Crystal; Symmetry; Case; Method; Remark; Result
Pb4Cd2Se3STe2; Cm, #8; -; AM05; doubtful: it includes the strain energy of another functional's geometry; ΔH_f -0.43 eV atom⁻¹
lutetium indium gallium nitride LuIn2Ga2N5; Imm2, #44; -; HSE; -; computed band gap 1.57 eV
PbRuTeO6; P312; -; r²SCAN+SOC; -; "maximum atom-resolved spin moment 1.490 μ_B; maximum on-site orbital magnetic moment (absolute value) 0.032 μ_B"
vanadium lead oxide VPbO2; R-3m, #166; +2% [11-20] uniaxial strain; PBEsol+SOC; -; computed band gap 0.00 eV
HfTaVSi6; P2; -; PET-OMAD-S (machine-learned potential); -; K_0 161 GPa
calcium palladium copper phosphide Ca2PdCuP2; P-6m2, #187; -; AM05; -; mean density of states in a window of roughly ±0.2 eV centred on E_F 0.229 states/eV per atom
VCuAl2 intermetallic; P4/mmm, #123; same cell size and shape as VPtAl2; r²SCAN; -; "ρ_ph(300 K) in the ab plane 11.70 μΩ·cm; phonon-limited electrical resistivity ρ_c at 300 K 10.32 μΩ·cm; electron-phonon coupling constant λ 0.133; electron mean free path λ (300 K) 17.18 nm"
Rb2NaAsF6; Fm-3m, #225; -; PET-MAD-S 1.6 (machine-learned potential); -; volume 16.0 Å³/atom
TiSn2 intermetallic; I4/mcm, #140; -; PET-MAD-S 1.6 (machine-learned potential); "doubtful; without LO-TO splitting"; highest-frequency Γ mode without LO–TO splitting 285 cm-1
Sn3Si6C; Imm2; +1% biaxial strain in the (001) plane; GGA-PBEsol; -; volume 21.8 Å³/atom
MgCu2SnTe3Se; Cm; -; PET-OMat-S (machine-learned potential); -; "Hill shear modulus 17.77 GPa; aggregate Young's modulus Y (VRH) 47.10 GPa; Poisson's ratio ν_H in the Hill approximation 0.325; isotropic aggregate V_P 3.623 km/s; shear sound speed (polycrystalline) 1.844 km/s; Debye temperature from elastic constants 200.1 K"
TiPdCu; I4mm; on the lattice of HfPdCu; r²SCAN; -; "basal-plane ρλ 14.58 10⁻¹⁶ Ω m²; ρ_0λ along c 19.33 10⁻¹⁶ Ω m²"